DFT results

* Cl-exchanged Si(100)-(2×1):H (one H per dimer atom) with 1.7 H per nm² converted to Cl, 1.18 nm² cell: r2SCAN+rVV10 mean net atomic charge (Bader) before modification, surface Si that gains 1 added Cl neighbours 0.68 e, ⟨q_Bader⟩ after modification, surface Si coordinated by 1 added Cl 0.65 e, avg. Si-Si back bond length, surface before modification, intact bonds, surface Si with 1 added Cl 2.373 angstrom, final mean length of surviving Si–Si back bonds at surface Si coordinated by 1 added Cl 2.374 angstrom